DFT results

GaAlB2N4 (P3m1), Zn substituting for Ga, 1 in 4 / r2SCAN (remark: doubtful) / computed largest eigenvalue gap in the neighborhood of the Fermi level: 3.884 eV
MgCdZnO3 (P-3m1) / LDA / computed largest eigenvalue gap in the neighborhood of the Fermi level: 0.611 eV / computed energy separation between the highest filled and lowest empty states: 0.611 eV